[r2SCAN+rVV10] bare TiN(100), reaction MoO2Cl* → MoO2* + Cl* (further dissociation; following MoO2Cl2 → MoO2Cl* + Cl*; the grafted Mo is bonded to one N and one Ti of the surface), 1.16 nm² cell (remark: other bonds change too): Bader charge on the reacting Ti atom in the transition state = 1.83 e, Bader charge on the reacting Mo atom in the transition state = 1.48 e, Bader charge on the reacting Cl atom in the transition state = -0.69 e
[r2SCAN+rVV10] bare C54 TiSi2(001) surface, reaction HfCp(NMe2)3 → Hf(C5H5)(NMe2)2* + NMe2* (HfCp(NMe2)3 = (cyclopentadienyl)tris(dimethylamido)hafnium), in-plane cell area 1.57 nm² (remark: other bonds change too; the slab has a lower form): Bader charge on the reacting Ti atom in the transition state = 1.40 e, Bader charge on the reacting Si atom in the transition state = -0.82 e, Bader charge on the reacting Hf atom in the transition state = 2.02 e, Bader charge on the reacting N atom in the transition state = -1.20 e
[r2SCAN+rVV10] amorphous TiO2 surface bearing 4.1 OH groups per nm², reaction MoOCl4 → MoOCl3* + Cl*, in-plane cell area 1.46 nm² (remark: one patch of a glass that a learned potential made): Bader charge on the reacting Ti atom in the transition state = 2.34 e, Bader charge on the reacting O atom in the transition state = -1.18 e, Bader charge on the reacting Mo atom in the transition state = 2.47 e, Bader charge on the reacting Cl atom in the transition state = -0.65 e
[r2SCAN+rVV10] hydroxylated α-cristobalite SiO2(101) (4.9 OH/nm², single silanols), etch step (*O)3Ti(OH) + HF(g) → (*O)3TiF + H2O(g) (HF replacing OH; Ti in place of the reacting Si atom), A_cell = 1.63 nm² (remark: the saddle covers only a later part of the step; charges from the smooth valence density): Bader charge on the reacting Ti in the TS = 2.34 e, Bader charge on the reacting O in the TS = -1.31 e, Bader charge on the reacting F in the TS = -0.66 e, Bader charge on the reacting H in the TS = 0.65 e
[r2SCAN+rVV10] clean Ru(0001), reaction TiCl4 → TiCl3* + Cl* at a full inhibitor layer of butanethiol (bound by BuSH → C4H9S* + ½ H2; 5.7 per nm²), less one molecule per cell,, in-plane cell area 1.57 nm² (remark: the inhibitors move aside, over an unknown barrier): Bader charge on the reacting Ti atom in the transition state = 1.78 e, Bader charge on the reacting Cl atom in the transition state = -0.53 e